Calculated properties

Calculations on a (101) slab of Ruddlesden-Popper Sr3Fe2O6 (film thickness 11.2 Å) with DFT (r2SCAN) (remark: not the ground state) yield a D(E) averaged from about 0.2 eV below to about 0.2 eV above EF of 0.150 states/eV per atom, an electron spin polarization in an energy window around EF of -38.53 % and a maximum spin magnetic moment on a single atom of 3.782 μ_B.

With PBEsol+DMFT, we obtain for neutral interstitial lithium (Li_i) in RbScCr2O8 (space group C2/m, #12) (36-atom supercell) a maximum PM-phase persistent d-shell moment of 0.972 μ_B and a max. d-shell μ_inst of 1.806 μ_B.

Calculations on Sc4AsTe4 (space group I4/m, #87) with hybrid DFT (HSE06) yield an average volume per atom of 26.6 Å3/atom.

With DFT (PBEsol), we obtain for substitutional tin on the magnesium site (Sn_Mg) in MgTi3C (space group Pm-3m, #221) (1 out of 8) a substitution energy of -2.07 eV.

With HSEsol, we obtain for the (010) surface of NiTi (space group Pnma) (8.1 Å film) (remark: doubtful: it includes the strain energy of another functional's geometry) a surface formation energy of 2.60 J/m².

Calculations on Cs2ScCoBr6 (space group P-3m1, #164) with MACE-MPA-0+D3(BJ) (machine-learned potential) (remark: without LO-TO splitting) yield a highest phonon wavenumber at q = 0 (without LO–TO splitting) of 231 1/cm.

Calculations on Mg2Sc2Ag3 (space group R-3m) with rMS-RPBEl yield a D(E) averaged from about 0.2 eV below to about 0.2 eV above EF of 0.509 states/eV per atom.

With DFT (r2SCAN), we obtain for substitutional lutetium on the lanthanum site (Lu_La) (8-fold site) in LaTaN2O (space group Pmc21, #26) (1 out of 8) a substitution energy of 0.49 eV.

With DFT (PBEsol), we obtain for a (110) slab of MnFeCoPd (space group P4mm, #99) (film thickness 3.8 Å) a magnetic moment of 2.23 μ_B/atom.

Calculations on Si substituting for Ga in In2GaAs3 (space group P21) (1 in 4) with DFT (r2SCAN) yield a lattice parameter a of 6.011 Å, a cell length b of 5.979 Å, a unit-cell parameter c of 9.368 Å, an avg. dopant–NN distance (4 neighbors) of 2.409 Å and a ΔV_atom/V_atom of 0.684 %.

With PET-MAD-S 1.6 (machine-learned potential), we obtain for substitutional cadmium on the gallium site (Cd_Ga) (site 2 of 4) in Sr3Ga8 (space group C2/m, #12) (1 out of 24) a substitution energy of 0.62 eV.

Calculations on the (110) surface of Ba5Sr4Mg (space group P4/mmm) (12.3 Å film) with hybrid DFT (HSE06) (remark: doubtful: it includes the strain energy of another functional's geometry) yield a surface formation energy of 0.33 J/m².

With DFT (PBEsol), we obtain for a (100) slab of V5Mo (space group Cmmm, #65) (film thickness 8.5 Å) a surface formation energy of 2.74 J/m².

Calculations on Cd substituting for In (site 1 of 5) in In5Ga2AlN8 (space group P3m1) (1 in 20) with DFT (PBEsol) yield a computed HOMO-LUMO gap of 0.000 eV.

Calculations on a neutral Ge vacancy (next to 8 Ge, 2 Nb, 1 Si and 3 Ti) in Ti3NbGe5Si3 (space group P2) (36-atom cell, from the pure elements) with hybrid DFT (HSE06) (remark: doubtful: it includes the strain energy of another functional's geometry) yield an energy of formation of 1.88 eV.

Calculations on substitutional bismuth on the molybdenum site (Bi_Mo) in MoO3-II (x_Bi = 12.5%) with PBEsol+SOC yield a net spin magnetic moment per cell of 1 μ_B and a maximum absolute site-resolved orbital moment m_orb of 0.008 μ_B.

With DFT (r2SCAN), we obtain for a neutral S-on-Si antisite in Sc5SiS5 (space group C2/m) (44-atom cell, from the pure elements) an energy of formation of -2.88 eV.

Calculations on a (010) slab of InAuZrTe3 (space group P21/m, #11) (film thickness 8.1 Å) with DFT (PBEsol) yield a surface formation energy of 0.43 J/m².

With hybrid DFT (HSE06), we obtain for the (11-20) surface of AuSn2Sb (space group R3m) (4.1 Å film) a D(E) averaged from about 0.2 eV below to about 0.2 eV above EF of 0.345 states/eV per atom.

Calculations on neutral antisite palladium on the platinum sublattice (Pd_Pt) in PtPdSi (space group Pnma, #62) (24-atom supercell, elemental reference states) with rMS-RPBEl (remark: doubtful: it includes the strain energy of another functional's geometry) yield an energy of formation of 0.08 eV.

With hybrid DFT (HSE06), we obtain for a (110) slab of Ti8Ir2Ga (space group C2/m, #12) (film thickness 4.1 Å) a work function φ of 3.41 eV.

Calculations on a neutral Sn vacancy (4-fold site) in Sr2Rh4AgSn3 (space group P-4m2) (30-atom cell, from the pure elements) with rev-vdW-DF2 yield an energy of formation of 2.71 eV.

Calculations on In2AlGa5P6Sb2 (space group Cm) with DFT (r2SCAN) yield an excess enthalpy over a mechanical mixture of P3m1 InGa3P3Sb and P3m1 InAl3P3Sb of 14.18 meV atom⁻¹.

With DFT (PBEsol), we obtain for ordered KYSiSe0.5S3.5 (space group P1, #1) an E_f of -1.44 eV per atom.

With hybrid DFT (HSE06), we obtain for a neutral calcium vacancy (V_Ca) (20-fold site) in Ca3Pt7Al2 (space group C2/m, #12) (36-atom supercell) a D(E) averaged from about 0.4 eV below to about 0.4 eV above EF of 0.331 states/eV per atom.

Calculations on a neutral sulfur vacancy (V_S) (site 3 of 5) in Pb5SnS5Se (space group Pm, #6) (24-atom supercell, elemental reference states) with hybrid DFT (HSE06) (remark: doubtful: it includes the strain energy of another functional's geometry) yield an energy of formation of 2.12 eV.

With r²SCAN+SOC, we obtain for Ti substituting for Sc in Sc2Rh5B2Ge (space group P4/mbm) (1 in 8) a D(E) averaged from about 0.4 eV below to about 0.4 eV above EF of 0.285 states/eV per atom.

With DFT-LDA, we obtain for the (101) surface of CaZr4Zn5 (space group P4/mmm) (9.9 Å film) a D(E) averaged from about 0.2 eV below to about 0.2 eV above EF of 0.975 states/eV per atom.

Calculations on substitutional zirconium on the yttrium site (Zr_Y) in YZnNiGe2 (space group I-4m2, #119) (1 out of 5) with r²SCAN+SOC (remark: doubtful: it includes the strain energy of another functional's geometry) yield a substitution energy of 1.19 eV.

With r²SCAN+SOC, we obtain for substitutional indium on the palladium site (In_Pd) (next to 2 Ga, 8 Pd and 2 Zr) in ZrPd6Ga (space group P4/mmm, #123) (1 out of 24) (remark: doubtful: it includes the strain energy of another functional's geometry) a substitution energy of -0.02 eV.

With DFT (PBEsol), we obtain for a (10-10) film of LaNi2Ga (about 11 Å thick (on the ordered crystal's own axes), with Lu for the outermost La) a ⟨dNN⟩ of 2.484 Å, a vertical distance between the top and bottom atoms of 9.242 Å and a distance from a substituted site to the nearest host atom in the film of 2.667 Å.

With DFT (PBEsol), we obtain for substitutional zirconium on the titanium site (Zr_Ti) (next to 12 Mo and 2 Ti) in Ti3Mo13 (space group Amm2, #38) (1 out of 6) a D(E) averaged from about 0.4 eV below to about 0.4 eV above EF of 0.610 states/eV per atom.